Computed values

A15 Cr3Ge; r2SCAN; average DOS within approximately ±0.4 eV of the Fermi level 0.725 states/eV per atom
SrZnBi2 (I4/mmm, #139), neutral Sr vacancy defect, 32 atoms/cell; PBEsol (remark: doubtful: it relaxed to a cell whose proportions differ from the given one's by over 8%); average DOS within approximately ±0.4 eV of the Fermi level 0.333 states/eV per atom
Ru3Ir (P-6m2, #187), Au incorporated on the Ru sublattice (next to 3 Ir and 9 Ru), 1/27 substitution; r2SCAN; average DOS within approximately ±0.4 eV of the Fermi level 0.837 states/eV per atom
PtPd2In (P4/mmm), neutral In-on-Pt antisite, 32-atom cell; PBEsol; average DOS within approximately ±0.4 eV of the Fermi level 0.635 states/eV per atom
WVS2Se2 (P1), neutral V vacancy (next to 1 S and 5 Se), 24-atom cell; rVV10; average DOS within approximately ±0.4 eV of the Fermi level 0.438 states/eV per atom
MgPd7As2Te2 (I4/mmm, #139), Se incorporated on the Te sublattice, 1/4 substitution; HSEsol; average DOS within approximately ±0.4 eV of the Fermi level 0.324 states/eV per atom
TaNb3N4 (Pmm2, #25), vanadium incorporated on the Nb sublattice (site 2 of 3), V doping level: 16.7%; PBEsol; average DOS within approximately ±0.4 eV of the Fermi level 0.238 states/eV per atom
CsCl-type TiRu, Nb incorporated on the Ru sublattice, Nb doping level: 6.25%; r2SCAN; average DOS within approximately ±0.4 eV of the Fermi level 0.415 states/eV per atom
Ti5NbCN5 (P3m1, #156), neutral C vacancy defect, 48 atoms/cell; r2SCAN+SOC; average DOS within approximately ±0.4 eV of the Fermi level 0.384 states/eV per atom
Sc4PdNi2Cu (R-3m, #166), Cd incorporated on the Pd sublattice, 1/4 substitution; HSE06; average DOS within approximately ±0.4 eV of the Fermi level 0.522 states/eV per atom
Ta9Ni2S6 (P-62m, #189), Se incorporated on the S sublattice (4-fold site), Se doping level: 16.7%; PBEsol; average DOS within approximately ±0.4 eV of the Fermi level 0.486 states/eV per atom
WMo3P6As2 (Cm, #8), neutral W-on-As antisite (next to 3 Mo and 1 P), 36 atoms/cell; PBEsol; average DOS within approximately ±0.4 eV of the Fermi level 0.281 states/eV per atom
ZrPt5Sb (P4/mmm, #123), Ta incorporated on the Zr sublattice, 1/4 substitution; PBEsol; average DOS within approximately ±0.4 eV of the Fermi level 0.518 states/eV per atom
V8Co (I4/mmm, #139), neutral vanadium vacancy defect (next to 1 Co and 13 V), 27 atoms/cell; HSE06; average DOS within approximately ±0.4 eV of the Fermi level 0.800 states/eV per atom
Ga4Al2N3AsP2 (R3); HSE06; average DOS within approximately ±0.4 eV of the Fermi level 0.047 states/eV per atom
Y6AuAg5 (P2/m, #10), La incorporated on the Y sublattice (14-fold site), 1/12 substitution; HSE12; average DOS within approximately ±0.4 eV of the Fermi level 0.518 states/eV per atom
Cu5Si2S7 (P1, #1), Ga incorporated on the Si sublattice, 1/4 substitution; PBEsol; average DOS within approximately ±0.4 eV of the Fermi level 0.442 states/eV per atom
Ga8As3Sb5 (Pm, #6), neutral Sb vacancy defect (site 1 of 5), 32 atoms/cell; LDA (remark: doubtful: a label or description may not fit the structure that was computed); average DOS within approximately ±0.4 eV of the Fermi level 0.230 states/eV per atom
Pt4Bi3SbAs4 (R3, #146); LDA; average DOS within approximately ±0.4 eV of the Fermi level 0.208 states/eV per atom; alloy formation enthalpy from the P213 parent compounds PtSbAs and PtBiAs 5.011 meV per atom
Zr6NbAu (C2/m), In substituting for Au, 1 in 4; r2SCAN; average DOS within approximately ±0.4 eV of the Fermi level 1.202 states/eV per atom
IrCuIn4 (P4/mmm, #123), neutral Cu vacancy defect, 24 atoms/cell; PBEsol; average DOS within approximately ±0.4 eV of the Fermi level 0.454 states/eV per atom
Co2CuSi2 (P4/mbm), Ga substituting for Si, 1 in 12; HSE12; average DOS within approximately ±0.4 eV of the Fermi level 0.200 states/eV per atom
In2GaP3 (C2/m); HSE06; average DOS within approximately ±0.4 eV of the Fermi level 0.421 states/eV per atom
VSiC2 (P3m1, #156), Bi incorporated on the Si sublattice (site 2 of 3), 1/12 substitution; r2SCAN; average DOS within approximately ±0.4 eV of the Fermi level 0.359 states/eV per atom
G-phase MnAl12, Ta incorporated on the Mn sublattice, 1/4 substitution; LDA; average DOS within approximately ±0.4 eV of the Fermi level 0.339 states/eV per atom
MnZnFe4O8 (F-43m, #216); optPBE-vdW; average DOS within approximately ±0.4 eV of the Fermi level 0.682 states/eV per atom; spin polarisation in the vicinity of the Fermi level -81.30 %; maximum atom-resolved spin moment 3.987 Bohr magnetons
Ca5As3 (P6_3/mcm, #193); PBEsol; average DOS within approximately ±0.4 eV of the Fermi level 0.267 states/eV per atom
MnFe9CoPt (P4mm), Cu substituting for Fe (site 2 of 6), 1 in 18; r2SCAN+rVV10; average DOS within approximately ±0.4 eV of the Fermi level 0.593 states/eV per atom; spin polarisation in the vicinity of the Fermi level -53.04 %; cell spin magnetic moment 58.73 Bohr magnetons; maximum atom-resolved spin moment 3.349 Bohr magnetons
Sc4SSe5 (C2/m, #12), Br incorporated on the Se sublattice (site 1 of 3), 1/15 substitution; PBEsol (remark: doubtful: it relaxed to a cell whose proportions differ from the given one's by over 8%); average DOS within approximately ±0.4 eV of the Fermi level 0.102 states/eV per atom
NbVMo2B4 (Amm2, #38); PBEsol; average DOS within approximately ±0.4 eV of the Fermi level 0.415 states/eV per atom
Li6FeCl8 Suzuki phase, Br incorporated on the Cl sublattice (6-fold site), Br doping level: 6.25%; SCAN+rVV10 (remark: doubtful: the average over energy may be far from the value at the Fermi level itself, and can even change the other way); average DOS within approximately ±0.4 eV of the Fermi level 0.022 states/eV per atom
TiRuSi (Pnma); mBEEF; average DOS within approximately ±0.4 eV of the Fermi level 0.439 states/eV per atom